* SiMe4 adsorbed on hydroxylated anatase TiO2(001), with 4.7 terminal OH per nm², 0.78 intact molecules per nm²: r2SCAN+rVV10 (remark: the real surface's reconstruction is left out) shortest nonbonded distance from adsorbate H to surface Ti 3.02 Å, largest change in Si-C bond length on adsorption 0.010 Å